Simulation summary

| Crystal | Symmetry | System | Method | Electronic density of states near the Fermi level (within about 0.4 eV) [states/eV per atom] |
|---|---|---|---|---|
| titanium monoselenide | No. 62 | - | TASK | 0.516 |
| PdAu₄Ag₄ | No. 139 | substitutional Pt impurity at the Ag site (Pt_Ag), 1 in 12 | vdW-DF3-opt1 | 0.305 |